crystal, system, method, smallest distance between an titanium atom and any ruthenium atom [Å], shortest Ti–Ti interatomic distance [Å], QTAIM (Bader) atomic charge of the Ti solute [e], extra boundary-normal displacement of the grains compared with the clean boundary (positive = expansion) [Å]
Ti at the symmetric (10-11)[1-210] tilt GB in Ru (hcp), "substitutional at Ru site, 7.6 solute atoms/nm²", r²SCAN, 2.61, 2.70, 1.35, 0.13